| Compound | System | Method | Result |
|---|---|---|---|
| hafnon (HfSiO4) | Pd_Si center | DFT-r2SCAN | Bader charge of the Pd atom in charge state -4 0.15 e |
| α-Sb2Te3 | Pd_Sb center | r2SCAN+rVV10 | Bader charge of the Pd atom in charge state -1 -0.07 e; Bader charge of the Pd atom in charge state -3 -0.29 e |